First-principles data

crystal, symmetry, method, formation energy per atom [eV/atom]
Y6NiGa3Ge2, P21/m, DFT-r2SCAN, -0.79